DFT results

| Formula | Case | Functional | Remark | Log10 of the uptake rate on H-terminated Si over that on SiO2 (150 °C) | Log10 of the uptake rate on H-terminated Si over that on SiO2 (250 °C) | Log10 of the uptake rate on H-terminated Si over that on SiO2 (350 °C) |
|---|---|---|---|---|---|---|
| Si(100)-(2×1):H with one H per dimer atom versus amorphous SiO₂ with 4.1 OH nm⁻² | initial uptake of (cyclopentadienyl)tris(dimethylamido)hafnium with no inhibitor, precursor pressure of 10 Pa | transition-state theory on ωB97M-V//r2SCAN+rVV10 (no better than guessing on published processes) | r2SCAN+rVV10 missed its lab check on sticking probabilities; first steps on ideal surfaces, not a film's selectivity; one patch of a glass that a learned potential made; the slab has a lower form; this approach missed its lab check on selectivity | -7.1 | -7.0 | -6.8 |